According to HSE06, MgZn2P2 in P-4m2, No. 115 has a calculated VBM–CBM gap of 1.52 eV.